{"compound": "ordered Zr₀.₅Ti₀.₅N", "space_group": "P4/mmm", "method": "revPBE", "N(E) within ~0.2 eV of E_F [states/eV per atom]": 0.406, "average Fermi velocity [10⁵ m/s]": 7.467}
{"compound": "ordered GaSe₀.₂₅S₀.₇₅", "system": "2D slab, -0.8% uniaxial strain in its plane, at right angles to a shortest lattice vector", "method": "PBEsol", "strain energy [meV atom⁻¹]": 0.549, "uniaxial stress (tension positive) [N/m]": -0.634}
{"compound": "TiTaW₆", "space_group": "Pmmm", "system": "-0.8% biaxial strain in the (001) plane", "method": "PBEsol", "theoretical bandgap energy [eV]": 0.00}
{"compound": "YSc₂In₃N₆", "space_group": "Cm", "system": "+2.4% biaxial strain in the (001) plane", "method": "MACE-MPA-0 (machine-learned potential)", "volume [Å³ per atom]": 13.2}
{"compound": "Ga₂AlP₂As", "space_group": "P3m1", "method": "GW (G0W0 from PBE)", "theoretical bandgap energy [eV]": 2.02}
{"compound": "SnWS₂Se₂", "space_group": "Cm", "method": "rVV10", "volume [Å³ per atom]": 24.1}
{"compound": "NiPdGe₂Co₄O₈", "space_group": "C2/m", "method": "MACE-MPA-0 (machine-learned potential)", "volume [Å³ per atom]": 11.0}
{"compound": "LuSc₂AlN₄", "space_group": "I4/mmm", "system": "at 6 GPa", "method": "PBE", "volume [Å³ per atom]": 11.1}
{"compound": "Li2TaPO6", "space_group": "R3", "method": "HSE06@PBE", "theoretical lowest direct band-gap energy E_dir [eV]": 5.731}
{"compound": "K2TlVF6", "space_group": "Fm-3m", "method": "PBE", "magnetization M [μB per atom]": 0.20}
{"compound": "La₂FeCoSi₂", "space_group": "P-4m2", "system": "-1.5% biaxial strain in the (100) plane", "method": "LDA", "N(E) within ~0.2 eV of E_F [states/eV per atom]": 0.526}
{"compound": "Ge₂MoCrTe₆", "system": "2D slab", "method": "PW91", "magnetization M [μB per atom]": 0.60}
{"compound": "TaNbN2", "space_group": "C2/m", "system": "-1.5% biaxial strain in the (001) plane", "method": "PBE", "N(E) within ~0.2 eV of E_F [states/eV per atom]": 0.184, "strain energy [meV atom⁻¹]": 10.18, "⟨σ_∥⟩ (tension positive) [GPa]": -10.49}
{"compound": "ScGaAl₂O₆", "space_group": "R3", "method": "MACE-MPA-0+D3(BJ) (machine-learned potential)", "volume [Å³ per atom]": 9.6}
{"compound": "ordered Mg₀.₅Zn₀.₅CuO₂", "space_group": "Pmmm", "method": "PBE", "lattice parameter a [Å]": 3.031, "lattice constant b [Å]": 4.244, "c [Å]": 6.047, "density ρ [g/cm3]": 5.993, "average nearest-neighbor distance [Å]": 2.119}
{"compound": "cubic CoGe", "method": "LDA", "ΔE_f [eV atom⁻¹]": -0.33}